Within the RPA on formation and cohesion (on r2SCAN's orbitals), Ti2ZnN (space group No. 194) is found to have an E_coh (RPA) of 4.80 eV/atom.
TiTeS (space group No. 156) was studied in the RPA on formation and cohesion (on r2SCAN's orbitals), where its E_coh (RPA) equals 4.28 eV/atom.
MgNi5As2 (space group No. 71) was studied in the RPA on formation and cohesion (on r2SCAN's orbitals), where its E_coh (RPA) equals 3.79 eV/atom.